| Compound | Symmetry | Case | Functional | Remark | γ_surf [J m-2] |
|---|---|---|---|---|---|
| HfZrO4 | Pc | (010) surface, 5.0 Å film | DFT (PBEsol) | - | 1.70 |
| Ga2LiNaTe4(100) surface | #82 | d_slab = 16.9 Å | SevenNet-l3i5 (machine-learned potential) | - | 0.29 |
| rock salt CsF(110) surface | #225 | d_slab = 12.6 Å | DFT (PBE) | doubtful: it includes the strain energy of another functional's geometry | 0.22 |
| TaNbO5 | P21/m | (010) surface, 5.8 Å film | DFT (PBE) | - | 0.61 |
| wurtzite BrLi(10-10) surface | - | d_slab = 14.3 Å | DFT (PBEsol) | - | 0.19 |
| WAl5 | P6322 | (10-10) surface, 12.8 Å film | EAM (force field) | - | 1.40 |
| Al2As3Ga(001) surface | #71 | d_slab = 11.2 Å | DFT (PBEsol) | - | 0.85 |
| Cd3HgS2Se2(010) surface | #8 | d_slab = 8.6 Å | DFT (PBE) | - | 0.22 |
| K2O(0001) surface | #147 | d_slab = 4.5 Å | PBE+D3(BJ) | doubtful: it includes the strain energy of another functional's geometry | 0.20 |
| NiFe | P-6m2 | (11-20) surface, 6.2 Å film | DFT (PBEsol) | - | 2.62 |
| TiGeSi | F222 | (110) surface, 6.3 Å film | DFT (PBEsol) | - | 1.86 |
| As3In4N(11-20) surface | #160 | d_slab = 8.1 Å | DFT-LDA | - | 0.44 |